First-principles data

WC in P-6m2, isolated 3.06 nm thick (11-20) slab, 21-layer slab; PBEsol on rescaled r2SCAN geometries (remark: functionals differ widely on its moments); maximum atomic magnetic moment 0.00 μB
Al3Ir in P63/mmc, free-standing 0.46 nm diameter [10-10] nanowire, 8 atoms per repeat, as Al6Ir2; r2SCAN (remark: partly reconstructed from the ideal cut; magnetic here, unlike the bulk, perhaps spuriously); maximum atomic magnetic moment 0.12 μB; min. on-site moment μ_min (negative if antiparallel to μ_max) 0.05 μB; net total of the atom-resolved magnetic moments (8-atom cell) 0.54 μB
ZrSi2 in Cmcm, freestanding NW (wire axis ∥ [001], D = 0.93 nm), 15-atom Zr5Si10 repeat unit; RPBE on rescaled r2SCAN geometries (remark: partly reconstructed from the ideal cut); maximum atomic magnetic moment 0.33 μB; min. on-site moment μ_min (negative if antiparallel to μ_max) -0.01 μB; net total of the atom-resolved magnetic moments (15-atom cell) 0.37 μB
Ru in P63/mmc, cleavage along a (0001) plane doped with Co at Ru sites, Γ_Co = 15.79 nm⁻² (1 per primitive 2D cell), cell charge q = 0, cleaved between atomic planes spaced by 2.13 Å; r2SCAN; maximum local magnetic moment at a rigid opening of 0.25 Å 1.98 μB; maximum local magnetic moment at a rigid opening of 0.45 Å 2.03 μB; maximum local magnetic moment at a rigid opening of 0.65 Å 2.06 μB; maximum local magnetic moment at a rigid opening of 0.9 Å 2.07 μB; maximum local magnetic moment at a rigid opening of 1.4 Å 2.07 μB; maximum local magnetic moment at a rigid opening of 2.2 Å 2.06 μB
NbP in I41md, isolated 0.67 nm thick (100) slab, 4 atomic layers thick, top surface covered by an ordered oxygen overlayer at 2.6 atoms nm⁻²; r2SCAN (remark: magnetic here, unlike the bulk, perhaps spuriously; functionals differ widely on its moments); maximum atomic magnetic moment 0.37 μB; min. on-site moment μ_min (negative if antiparallel to μ_max) -0.08 μB; net total of the atom-resolved magnetic moments (17-atom cell) 0.32 μB
TiSi in Pnma, freestanding NW (wire axis ∥ [010], D = 1.36 nm), 36-atom Ti18Si18 repeat unit; r2SCAN (remark: magnetic here, unlike the bulk, perhaps spuriously; functionals differ widely on its moments; another spin state competes); maximum atomic magnetic moment 1.26 μB; min. on-site moment μ_min (negative if antiparallel to μ_max) -0.08 μB; net total of the atom-resolved magnetic moments (36-atom cell) 4.58 μB
OsSi in Pm-3m, freestanding NW (wire axis ∥ [100], D = 0.81 nm), 12-atom Os6Si6 repeat unit; RPBE on rescaled r2SCAN geometries (remark: functionals differ widely on its moments; its moments gain little, and may vanish with more k-points); maximum atomic magnetic moment 0.00 μB
NiSi2 in Fm-3m, isolated 0.62 nm thick (111) slab, 6 atomic layers thick, Si surface and Ni subsurface layers on each side, 0.78 Å apart before relaxation; r2SCAN (remark: magnetic here, unlike the bulk, perhaps spuriously; another spin state competes); maximum atomic magnetic moment 0.05 μB; min. on-site moment μ_min (negative if antiparallel to μ_max) 0.01 μB; net total of the atom-resolved magnetic moments (6-atom cell) 0.22 μB
OsAl in Pm-3m, freestanding NW (wire axis ∥ [100], D = 1.47 nm), 38-atom Al19Os19 repeat unit; r2SCAN (remark: magnetic here, unlike the bulk, perhaps spuriously; functionals differ widely on its moments); maximum atomic magnetic moment 0.62 μB; min. on-site moment μ_min (negative if antiparallel to μ_max) -0.26 μB; net total of the atom-resolved magnetic moments (38-atom cell) 1.72 μB
Co in Fm-3m, freestanding NW (wire axis ∥ [110], D = 0.99 nm), 18 atoms per period; r2SCAN on rescaled PBEsol geometries (remark: a lower magnetic state may have been missed); maximum atomic magnetic moment 1.98 μB; min. on-site moment μ_min (negative if antiparallel to μ_max) 1.84 μB; net total of the atom-resolved magnetic moments (18-atom cell) 34.14 μB
HfN in Fm-3m, free-standing 1.28 nm diameter [110] nanowire, 36 atoms per repeat, as Hf18N18; r2SCAN (remark: magnetic here, unlike the bulk, perhaps spuriously; another spin state competes); maximum atomic magnetic moment 0.43 μB; min. on-site moment μ_min (negative if antiparallel to μ_max) -0.43 μB; net total of the atom-resolved magnetic moments (36-atom cell) 0.41 μB
VSi2 in P6222, free-standing 1.07 nm thick (10-11) film, 23 atomic layers, both faces Si-terminated and cut 0.60 Å above the next Si layer; PBEsol on rescaled r2SCAN geometries (remark: functionals differ widely on its moments); maximum atomic magnetic moment 0.00 μB
Rh in Fm-3m, cleavage along a (111) plane doped with Mo at Rh sites, 4.0 Mo atoms/nm² (1 per 4 primitive surface cells), charge-neutral supercell, cleaved between atomic layers 2.19 Å apart; r2SCAN (remark: r2SCAN probably overstates the clean faces' magnetism); maximum local magnetic moment at a rigid opening of 1.4 Å 0.42 μB; maximum local magnetic moment at a rigid opening of 2.2 Å 0.49 μB; largest magnetic moment on any atom after complete rigid separation 0.45 μB